Compound & Case & Theory & Remark & ¹H Fermi contact coupling [MHz] & ¹H anisotropic hyperfine constant b (A∥ = a + 2b) [MHz] & ∫(ρ↑ − ρ↓) dV over the atom's Voronoi cell [electrons] \\
\hline
theta-Al$_{2}$O$_{3}$ & fluorine on the oxygen site paired with hydrogen at an interstitial site, charge +1, spin 1/2, on the O site with 3 Al at a mean 1.83 Å, about C1 symmetry, nucleus: H with 1 O at 1.44 Å, part of the defect and with the most spin & DD-PBE0 on HSE06 geometries & this charge is never the stable one & 799 & 11.7 & 0.511 \\